Computed values

FeAgCaF6 (P4_2nm, #102) / r2SCAN+U / ab-plane hole mass: 3.8 m0